DFT results

Q: What does HSE give for VRh (space group Cmmm) (biaxially strained by +3% in the (100) plane) (remark: without LO-TO splitting)?
A: The ω$_{max}$(Γ) is 357 1/cm.

Q: What does GGA-PBEsol give for Ag$_{2}$HgGeS$_{4}$ (space group I$\bar{4}$2m) (biaxially strained by -2% in the (001) plane)?
A: The E$_{strained}$ − E$_{unstrained}$ is 3.049 meV atom⁻¹ and the mean in-plane stress σ$_{∥}$ (positive = tensile) is -1.106 GPa.

Task: estimate the HSE result for Hg$_{3}$SeTe$_{2}$ (space group I$\bar{4}$m2) (-2.25% axial strain along [100] at fixed cross-section).
Answer: theoretical energy band gap 0.00 eV

Task: estimate the GGA-PBEsol result for Zn$_{3}$Cd$_{3}$SeTe$_{5}$ (space group P3m1).
Answer: mean atomic volume 30.0 Å³ per atom

Q: What does r²SCAN give for RbAlBr$_{3}$Cl$_{3}$ (space group P1)?
A: The orientationally averaged electronic relative permittivity ε$_{r}$,∞ is 2.710 and the polarization-averaged long-wavelength refractive index is 1.646.

Q: What does r²SCAN give for chalcopyrite MgSiAs2 (space group I-42d)?
A: The mean atomic volume is 23.4 Å³ per atom.

Task: estimate the PET-OMAD-S (machine-learned potential) result for ScGaAl2N4 (space group Cmmm) (+0.75% uniaxial strain along [100]).
Answer: lowest zone-centre optic mode frequency (negative when imaginary) 181.2 1/cm

Task: estimate the WC result for RbCaH$_{2}$F (space group P4/mmm).
Answer: mean atomic volume 17.5 Å³ per atom

Q: What does PET-MAD-S 1.6 (machine-learned potential) give for Nb (space group Fddd) (at 6 GPa) (remark: without LO-TO splitting)?
A: The ω$_{max}$(Γ) is 215 1/cm.

Task: estimate the GGA-PBEsol result for Sn$_{2}$Pb$_{3}$Si$_{3}$ (space group Cmm2) (+1% equibiaxial strain in (001), other strain components zero).
Answer: electronic DOS in a window of about ±0.2 eV centered on the Fermi energy 0.186 states/eV per atom, E$_{strained}$ − E$_{unstrained}$ 1.835 meV atom⁻¹ and mean in-plane stress σ$_{∥}$ (positive = tensile) 0.958 GPa

Task: estimate the HSE06+D3 result for CuAgN$_{2}$C$_{2}$O$_{2}$ (space group C2/m).
Answer: highest phonon frequency at q = 0 for the cell used in the calculation 2300 1/cm

Task: estimate the r²SCAN result for Ca2RhN2 (space group I4/mmm).
Answer: electronic DOS in a window of about ±0.2 eV centered on the Fermi energy 0.676 states/eV per atom, free-carrier plasma energy averaged over all directions 2.992 eV, ħω_p,ab 2.615 eV, c-axis unscreened plasma energy 3.630 eV, directionally averaged resistivity–mean free path product 16.68 10⁻¹⁶ Ω m² and ab-plane ρ × λ 20.86 10⁻¹⁶ Ω m²

Q: What does r²SCAN give for Hf$_{2}$GaC (space group P6$_{3}$/mmc)?
A: The mean atomic volume is 16.2 Å³ per atom.

Q: What does GGA-PBEsol give for Mg$_{3}$InSc$_{4}$Ni$_{2}$ (space group Amm2)?
A: The mean atomic volume is 19.4 Å³ per atom.

Task: estimate the DFT-LDA result for L12 NbRu$_{3}$.
Answer: electronic DOS in a window of about ±0.2 eV centered on the Fermi energy 1.040 states/eV per atom and ⟨v$_{F}$⟩ 5.104 10⁵ m/s

Task: estimate the HSE result for ScZn$_{5}$ (space group F$\bar{4}$3m) (same cell size and shape as ScCu$_{5}$).
Answer: lowest zone-centre optic mode frequency (negative when imaginary) 92.77 1/cm

Q: What does r²SCAN give for Sr$_{2}$SeTe (space group R$\bar{3}$m)?
A: The lattice constant a is 4.585 Å, the length of lattice vector c is 22.55 Å, the D$_{calc}$ is 4.632 g cm⁻³, the average nearest-neighbor distance ⟨d$_{NN}$⟩ is 3.215 Å and the shortest interatomic distance involving Sr is 3.182 Å.

Task: estimate the SCAN result for MgCo$_{3}$Al$_{2}$ (space group P4/mmm).
Answer: mean atomic volume 11.8 Å³ per atom

Q: What does r²SCAN+rVV10 give for LaIrSb (space group P6$_{3}$/mmc)?
A: The formation energy from the elements is -0.92 eV per atom.

Q: What does r²SCAN+SOC give for Nb2WMo (space group P4/mmm)?
A: The electronic DOS in a window of about ±0.4 eV centered on the Fermi energy is 0.686 states/eV per atom.

Task: estimate the SevenNet-l3i5 (machine-learned potential) result for BaTa$_{2}$Se$_{6}$ (space group P$\bar{3}$1m).
Answer: B$_{0}$ 33 GPa

Task: estimate the Stillinger-Weber (force field) result for Cd$_{2}$HgZnSe$_{4}$ (space group P3m1).
Answer: elastic tensor component C$_{44}$ 22.51 GPa, ν$_{H}$ 0.296, polycrystalline longitudinal sound velocity 3.811 km s⁻¹, polycrystalline transverse sound velocity 2.053 km s⁻¹ and Debye temperature (elastic) 229.1 K

Q: What does PET-MAD-S 1.6+D3(BJ) (machine-learned potential) give for HfTi$_{2}$S$_{6}$ (space group P$\bar{3}$1m)?
A: The lowest zone-centre optic mode frequency (negative when imaginary) is 79.81 1/cm.

Task: estimate the WC result for NiAu$_{3}$ (space group I4/mmm).
Answer: mean atomic volume 15.7 Å³ per atom

Task: estimate the r²SCAN-L result for Ru2Al3 (space group I4/mmm) (+2% uniaxial strain along [100]).
Answer: electronic DOS in a window of about ±0.2 eV centered on the Fermi energy 0.264 states/eV per atom, E$_{strained}$ − E$_{unstrained}$ 4.249 meV atom⁻¹ and longitudinal stress in uniaxial tension (+) or compression (−) 4.804 GPa

Task: estimate the r²SCAN+D3(BJ)-ATM result for Ca$_{2}$Pt$_{3}$Au$_{3}$Al$_{4}$ (space group Cmmm) (remark: doubtful: the cell and its end members may not have kept one structure).
Answer: formation energy referenced to the P6/mmm phases of CaPt$_{3}$Al$_{2}$ and CaAu$_{3}$Al$_{2}$ 23.13 meV atom⁻¹

Task: estimate the r²SCAN result for zinc-blende BP (space group F$\bar{4}$3m) (under uniaxial strain of -3.6% in the [001] direction).
Answer: D$_{calc}$ 3.051 g cm⁻³, average nearest-neighbor distance ⟨d$_{NN}$⟩ 1.948 Å, d$_{min}$(B–first shell) 1.948 Å, d$_{max}$ from B to its first coordination shell 1.948 Å and mean lateral strain ε$_{lat}$ 0.690 %
When unstrained BP (cubic, F-43m) is measured, the density is 2.97 g/cm³.

Q: What does GGA-PBEsol give for BaSrNb$_{4}$O$_{12}$ (space group P2/m)?
A: The Debye temperature (elastic) is 447.2 K.

Q: What does HSEsol give for MgYPd$_{4}$ (space group F$\bar{4}$3m)?
A: The theoretical energy band gap is 0.00 eV.

Task: estimate the r²SCAN result for LaAgMgCd$_{4}$ (space group P4/mmm).
Answer: mean atomic volume 25.1 Å³ per atom

Q: What does DFT-LDA give for PbSiO$_{4}$ (space group P2/c) (remark: doubtful: it includes the strain energy of another functional's geometry)?
A: The formation energy from the elements is -2.06 eV per atom.

Task: estimate the HSE12s result for BaRhAl$_{2}$ (space group R$\bar{3}$m).
Answer: theoretical energy band gap 0.00 eV